Computed values

A complex of substitutional Pt and substitutional S in c-silicon (charge 0, spin 1, about C3v symmetry, nucleus: Si with 4 Si at 2.36 Å, 5.94 Å from the atom with the most spin, mean of 6 alike) was studied in HSE (remark: the ground state is unsure; sensitive to the k-mesh; rough, as it's sensitive to the k-mesh; the isotropic part lacks core polarization), where its isotropic ²⁹Si hyperfine coupling a equals -18.5 MHz and its axial ²⁹Si hyperfine coupling b (A∥ = a + 2b) equals -2.16 MHz.

Cd substituting for Si in 4H-silicon carbide (P6₃mc) (4H polytype, charge 0, spin 1, on the hexagonal site of Si, about Cs symmetry, nucleus: Si with 4 C at 1.86 to 1.89 Å, 1.86 Å from the atom with the most spin) was studied in HSE (remark: the isotropic part lacks core polarization), where its isotropic ²⁹Si hyperfine coupling a equals 10.8 MHz and its axial ²⁹Si hyperfine coupling b (A∥ = a + 2b) equals -0.57 MHz.